DFT results

1. Ru(0001), with a full layer of H in fcc hollows, surface Ru atom (bonded to 2 H and 9 Ru, and to N of the adsorbate; 0.1 Å above the adsorbate-free surface's top heavy atom) beside reacted NH2 (turned into NH3 (with H from the slab, on Ru)), coverage 0.99 per nm²: r²SCAN+rVV10 (remark: other products may be lower) smallest bond length d(Ru–H) 1.92 Å, largest bonded Ru–H distance 1.94 Å, shortest Ru–Ru bond length 2.65 Å, d_max(Ru–Ru) 2.78 Å, substrate–adsorbate bond distance d(Ru–N) 2.26 Å